Computed values

## diamond cubic Si in Fd-3m, Al on Si's site next to a vacancy of Si, net spin 0 μB at charge +1 and 1 μB at charge 0
DD-r²SCAN results
mass-weighted structural difference ΔQ = (Σ m_i ΔR_i²)^½ between charge states +1 and 0: 3.08 amu^½ Å
maximum ionic displacement between the +1 and 0 charge states: 0.45 angstrom

## amorphous HfO2 with 6.7 OH per nm², reaction O-H* + HfI4 → O-HfI3* + HI at a full inhibitor layer of bis(dimethylamino)dimethylsilane (bound by SiMe2(NMe2)2 + H* → SiC4H12N* + C2H7N; 1.7 per nm²), 1.19 nm² cell
ωB97M-V//r²SCAN+rVV10 results
remark: not checked against measurements; includes a rearrangement of the surface; one patch of a glass that a learned potential made; other bonds change too
ΔE_rxn (separated reactants → separated products): -2.92 eV

## pyridine adsorbed on W(110), with half a layer of O in threefold hollows (2×1), molecularly adsorbed at 0.88 per nm²
r²SCAN+rVV10 results
Q_Bader(adsorbate), net: 0.06 e
change in work function on adsorption (ΔΦ): -1.41 eV

## Si DB backed by three Si atoms near the Si(001)/HfO2 interface, 0.7 Å into the Si from interface 2, the lower (001) face of Si against HfO2, total charge +1, reaction: Si-H + H on an anion → bare Si + H2
HISS results
remark: one path at one site in one model; may include a change elsewhere in the stack; the same calculation in HSE06 missed its lab check
E_rel of the initial state (ref. neutral DB alone, H2(g) and one hole at the Si VB edge): -2.07 eV
transition-state energy E_TS referenced to an isolated neutral DB, H2(g) and a hole at the silicon valence band edge: 0.02 eV
final-state energy relative to the isolated neutral dangling bond, gas-phase H2 and a hole at the Si VBM: -0.12 eV

## initially bare TiN(100), then modified (N replaced by 3 Cl: 1.4 per nm²), recoil ejection of Cl from the surface, PKA: Cl with 4 Cl–Ti bonds to the surface, depth from topmost atom: 0.95 Å, E_PKA = 4.784 eV, direction: outward normal, cell: 0.71 nm², temperature: 0 K, one trajectory
r²SCAN molecular dynamics results
remark: the fragment may still share charge with the slab where its flight was stopped
restoring force on Cl at 10.17 fs: 1.52 eV/Å
restoring force on Cl at 21.81 fs: 1.86 eV/Å
restoring force on Cl at 35.2 fs: 1.62 eV/Å
restoring force on Cl at 48.24 fs: 1.30 eV/Å
restoring force on Cl at 65.08 fs: 0.82 eV/Å
restoring force on Cl at 87.53 fs: 0.44 eV/Å

## glassy Al2O3, reaction Al-O + H2O → Al-OH + H-O of one molecule with one Al-O bond, for one 1.72 Å Al–O bond chosen for its low-energy transition state, attacked Al coordinated by 4 O, leaving O by 3 Al, Al–O–Al angles 127° and 148° to that bond
PBE0-D3(BJ) on r²SCAN+rVV10 geometries results
remark: not checked against measurements; a learned potential made the glass; other bonds change too; the search is unsure in glasses with a metal; includes a lasting rearrangement of the glass
ΔE(free molecule + empty glass → pre-reaction complex): -0.85 eV

## gas-phase reaction TeMe(NEtMe) → TeMe + NEtMe
a collision-limit estimate on ωB97M-V//PBE0-D3(BJ) results
remark: not checked against measurements; spin-orbit coupling is treated only roughly
common logarithm of an upper bound on the high-pressure-limit rate constant in s⁻¹ at 200 °C: 0.9
common logarithm of an upper bound on the high-pressure-limit rate constant in s⁻¹ at 300 °C: 4.0
common logarithm of an upper bound on the high-pressure-limit rate constant in s⁻¹ at 400 °C: 6.2

## appearance of Br⁺ from gaseous PBr2 under electron impact (co-products: PBr + 2 e⁻)
PBE0-D3(BJ)//ωB97X-D3(BJ) results
remark: not checked against measurements
thermochemical onset at 0 K: 14.50 eV